With DFT (r2SCAN), we obtain for neutral $\mathrm{Se_{In}}$ in a sheet of InSbSSe$_{2}$ (35-atom cell) (remark: doubtful) an EA of 4.6 eV.

With hybrid DFT (HSE06), we obtain for neutral $\mathrm{Va_{Sc}}$ in In$_{2}$ScS$_{4}$ [Imma, #74] (28-atom cell, from the pure elements) (remark: doubtful: it includes the strain energy of another functional's geometry) a defect formation energy of 3.0 eV.

Calculations on the (001) surface of ZrMnGe [I4/mmm] (13.5 Å film) with DFT (PBEsol) yield a N(E) within ~0.2 eV of E$_{F}$ of 0.832 states/eV per atom, a spin polarization ratio near the Fermi energy of 1.31 % and a maximum local spin moment of 1.436 μB.

With hybrid DFT (HSE06), we obtain for $\mathrm{In_{Ga}}$ (12-fold site) in Ga$_{5}$RhLa [P4/mmm, #123] (1 in 20) a substitution energy of 0.1 eV.

Calculations on neutral $\mathrm{Va_{Ir}}$ in Pt$_{4}$IrMg$_{5}$ [P4/mmm, #123] (40-atom cell) with DFT (r2SCAN) yield a N(E) within ~0.4 eV of E$_{F}$ of 0.289 states/eV per atom.

With DFT (PBEsol), we obtain for neutral $\mathrm{Va_{Zn}}$ (site 2 of 5) in Zn$_{5}$Cd$_{2}$S$_{6}$Se [R3m, #160] (42-atom cell) a computed maximum bandgap in the neighbourhood of the Fermi energy of 0.937 eV and a computed HOMO-LUMO gap of 0.000 eV.

With BLYP, we obtain for neutral $\mathrm{Va_{Ni}}$ in Sn$_{2}$CuNi [Pmma, #51] (32-atom cell) a N(E) within ~0.4 eV of E$_{F}$ of 0.473 states/eV per atom.

Calculations on neutral $\mathrm{Kr_{i}}$ in InBi$_{2}$Se$_{4}$I [C2/m, #12] (24-atom cell, from the pure elements) with SCAN+rVV10 (remark: doubtful: it includes the strain energy of another functional's geometry) yield a defect formation energy of 1.8 eV.

With DFT (r2SCAN), we obtain for Sn$_{2}$BaGe$_{2}$ [I4/mmm, #139] a lattice parameter along the a axis of 5.023 Å and a cell parameter along the c axis of 11.34 Å.

With PET-MAD-S 1.6 (machine-learned potential), we obtain for Mg2LaSnGe [I4mm] an arithmetic mean of the Voigt and Reuss shear moduli of 31.91 GPa, an isotropic Young's modulus in the Voigt–Reuss–Hill (VRH) scheme of 81.73 GPa, an elastic constant C$_{11}$ of 116.6 GPa, an elastic constant C$_{12}$ of 41.38 GPa, an elastic constant C$_{13}$ of 35.65 GPa and an elastic constant C$_{33}$ of 102.4 GPa.

With SCAN, we obtain for CsCl-type AlRu a N(E) within ~0.4 eV of E$_{F}$ of 0.724 states/eV per atom.

Calculations on an InZnLaCa(110) slab [F$\bar{4}$3m, #216] (5.3 Å film) with HISS yield a computed energy band gap of 0.0 eV.

Calculations on an A15 Cr(111) slab (4.2 Å film) with MEAM (force field) yield a surface formation energy of 2.2 J/m². Experimentally, Cr (phase not stated) has a mean surface energy of 2.3 J/m² (at melting point).

With DFT (PBEsol), we obtain for the (100) surface of Ni5Ge [Cmmm] (3.5 Å film) a magnetic moment per atom of 0.2 μ_B/atom.

With v2-sregTM, we obtain for a NbTi$_{2}$B$_{4}$(010) slab [Immm, #71] (8.1 Å film) an electron work function of 4.5 eV.

Calculations on a neutral C interstitial in Zr2FeSi2 [C2/m] (30-atom cell) with hybrid DFT (HSE06) yield a N(E) within ~0.4 eV of E$_{F}$ of 0.348 states/eV per atom.